| formula | space group | functional | result |
|---|---|---|---|
| IrCoAs₆ | C2/m, No. 12 | r2SCAN | electrons per atom (filled shells, As 4p) 3.3; band centre from the Fermi level (filled shells, As 4p) -4.23 eV |
| Pd₃NiTi₃As₄ | Pm, No. 6 | r2SCAN | electrons per atom (filled shells, As 4s) 1.6; band centre from the Fermi level (filled shells, As 4s) -12.16 eV; electrons per atom (filled shells, As 4p) 3.8; band centre from the Fermi level (filled shells, As 4p) -4.27 eV |
| GaNiYb | Pnma, No. 62 | r2SCAN | electrons per atom (filled shells, Ga 4s) 1.1; band centre from the Fermi level (filled shells, Ga 4s) -6.63 eV; electrons per atom (filled shells, Ga 4p) 2.2; band centre from the Fermi level (filled shells, Ga 4p) -2.56 eV |
| Ti₆CN₂ | P4₂/mnm, No. 136 | r2SCAN | electrons per atom (filled shells, Ti 3d) 2.8; band centre from the Fermi level (filled shells, Ti 3d) -1.96 eV; electrons per atom (filled shells, C 2p) 3.4; band centre from the Fermi level (filled shells, C 2p) -3.55 eV; electrons per atom (filled shells, N 2p) 4.2; band centre from the Fermi level (filled shells, N 2p) -5.25 eV |
| RbTlBeCl4 | P21/m | r2SCAN+rVV10 | electrons per atom (filled shells, Rb 4p) 6.0; band centre from the valence band top (filled shells, Rb 4p) -8.56 eV; electrons per atom (filled shells, Tl 6s) 1.9; band centre from the valence band top (filled shells, Tl 6s) -2.54 eV; electrons per atom (filled shells, Tl 6p) 0.7; electrons per atom (filled shells, Cl 3p) 5.5 |
| MoCo2Pt | I-4m2 | r2SCAN | electrons per atom (filled shells, Mo 4d) 5.4; band centre from the Fermi level (filled shells, Mo 4d) -3.27 eV; electrons per atom (filled shells, Co 3d) 7.7; band centre from the Fermi level (filled shells, Co 3d) -2.48 eV; electrons per atom (filled shells, Pt 5d) 8.8; band centre from the Fermi level (filled shells, Pt 5d) -4.62 eV |
| NpPO₄F | Pnma, No. 62 | r2SCAN+U | electrons per atom (filled shells, Np 6d) 1.3; band centre from the valence band top (filled shells, Np 6d) -4.50 eV; electrons per atom (filled shells, Np 5f) 3.6; band centre from the valence band top (filled shells, Np 5f) -0.94 eV; electrons per atom (filled shells, P 3p) 1.0; band centre from the valence band top (filled shells, P 3p) -5.53 eV |
| Ni8PtGe2 | Immm | r2SCAN | electrons per atom (filled shells, Ni 3d) 8.9; band centre from the Fermi level (filled shells, Ni 3d) -1.83 eV; electrons per atom (filled shells, Pt 5d) 9.0; band centre from the Fermi level (filled shells, Pt 5d) -4.07 eV; electrons per atom (filled shells, Ge 4s) 1.5; band centre from the Fermi level (filled shells, Ge 4s) -10.04 eV |
| C₇H₅N₃O | P2₁/c, No. 14 | r2SCAN+rVV10 | electrons per atom (filled shells, C 2p) 2.7; band centre from the valence band top (filled shells, C 2p) -4.75 eV; electrons per atom (filled shells, H 1s) 0.6; band centre from the valence band top (filled shells, H 1s) -5.74 eV; electrons per atom (filled shells, O 2p) 4.4; band centre from the valence band top (filled shells, O 2p) -4.05 eV |
| Tm₂PrRb₃Se₆ | C2/m, No. 12 | r2SCAN+rVV10 | electrons per atom (filled shells, Rb 4p) 6.0; band centre from the valence band top (filled shells, Rb 4p) -10.50 eV; electrons per atom (filled shells, Pr 5d) 1.8; electrons per atom (filled shells, Tm 5d) 1.8; electrons per atom (filled shells, Se 4p) 4.9; band centre from the valence band top (filled shells, Se 4p) -1.51 eV |
| FeCs₄SbCl₁₂ | P4/mmm, No. 123 | r2SCAN+U+rVV10 | electrons per atom (filled shells, Sb 5p) 2.2; electrons per atom (filled shells, Cl 3p) 5.5; band centre from the valence band top (filled shells, Cl 3p) -1.99 eV |
| Sc(NO3)3·5H2O | P-1 | r2SCAN+rVV10 | electrons per atom (filled shells, Sc 3d) 1.1; band centre from the valence band top (filled shells, Sc 3d) -3.55 eV; electrons per atom (filled shells, N 2p) 1.8; band centre from the valence band top (filled shells, N 2p) -7.74 eV; electrons per atom (filled shells, H 1s) 0.4; band centre from the valence band top (filled shells, H 1s) -7.06 eV |
| Th2ScB6C3 | P6/mmm | r2SCAN | electrons per atom (filled shells, Th 6d) 2.2; band centre from the Fermi level (filled shells, Th 6d) -4.37 eV; electrons per atom (filled shells, Th 5f) 0.7; band centre from the Fermi level (filled shells, Th 5f) -2.17 eV; electrons per atom (filled shells, Sc 3d) 1.7; band centre from the Fermi level (filled shells, Sc 3d) -2.98 eV |
| Sc2Ag3Ga2 | Cmmm | r2SCAN | electrons per atom (filled shells, Sc 3d) 1.9; band centre from the Fermi level (filled shells, Sc 3d) -1.90 eV; electrons per atom (filled shells, Ag 4d) 9.8; band centre from the Fermi level (filled shells, Ag 4d) -5.00 eV; electrons per atom (filled shells, Ga 4s) 1.1; band centre from the Fermi level (filled shells, Ga 4s) -7.06 eV |
| AuIr₂La₄ | Pnma, No. 62 | r2SCAN | electrons per atom (filled shells, La 5d) 2.1; band centre from the Fermi level (filled shells, La 5d) -2.39 eV; electrons per atom (filled shells, La 4f) 0.2; band centre from the Fermi level (filled shells, La 4f) -2.34 eV; electrons per atom (filled shells, Ir 5d) 8.0; band centre from the Fermi level (filled shells, Ir 5d) -2.75 eV |
| C4H3N3O4Zn | Pca21 | r2SCAN+rVV10 | electrons per atom (filled shells, N 2p) 3.1; band centre from the valence band top (filled shells, N 2p) -5.24 eV; electrons per atom (filled shells, H 1s) 0.7; band centre from the valence band top (filled shells, H 1s) -6.00 eV |
| Hf₂GeN | P6₃/mmc, No. 194 | r2SCAN | electrons per atom (filled shells, N 2p) 4.0; band centre from the Fermi level (filled shells, N 2p) -6.10 eV |
| Ni₃K₄O₆ | P1, No. 1 | r2SCAN+U | electrons per atom (filled shells, K 3p) 5.9; band centre from the valence band top (filled shells, K 3p) -13.14 eV; electrons per atom (filled shells, Ni 3d) 8.2; band centre from the valence band top (filled shells, Ni 3d) -3.11 eV; electrons per atom (filled shells, O 2p) 5.1; band centre from the valence band top (filled shells, O 2p) -2.99 eV |
| GaNiMn₂C | P4/mmm, No. 123 | r2SCAN | electrons per atom (filled shells, Mn 3d) 5.6; band centre from the Fermi level (filled shells, Mn 3d) -2.74 eV; electrons per atom (filled shells, Ni 3d) 8.7; band centre from the Fermi level (filled shells, Ni 3d) -2.23 eV; electrons per atom (filled shells, Ga 4s) 1.3; band centre from the Fermi level (filled shells, Ga 4s) -7.29 eV |
| Sc₆BS₅ | C2/m, No. 12 | r2SCAN | electrons per atom (filled shells, Sc 3d) 1.9; band centre from the Fermi level (filled shells, Sc 3d) -3.43 eV; electrons per atom (filled shells, B 2p) 2.8; band centre from the Fermi level (filled shells, B 2p) -1.81 eV; electrons per atom (filled shells, S 3p) 4.8; band centre from the Fermi level (filled shells, S 3p) -5.26 eV |
| Mo₂FeAgO₈ | C2/c, No. 15 | r2SCAN+U | electrons per atom (filled shells, O 2p) 4.8; band centre from the valence band top (filled shells, O 2p) -3.17 eV |
| Cu₂AgSiF₈ | P1̄, No. 2 | r2SCAN+U | electrons per atom (filled shells, F 2p) 5.7; band centre from the valence band top (filled shells, F 2p) -6.04 eV |
| BiY₃Na₄O₈ | R3̄m, No. 166 | r2SCAN | electrons per atom (filled shells, O 2p) 5.1; band centre from the valence band top (filled shells, O 2p) -2.44 eV |
| Sr3Ni2Zn9 | Immm | r2SCAN | electrons per atom (filled shells, Ni 3d) 9.1; band centre from the Fermi level (filled shells, Ni 3d) -1.53 eV; electrons per atom (filled shells, Zn 3d) 10; band centre from the Fermi level (filled shells, Zn 3d) -7.41 eV |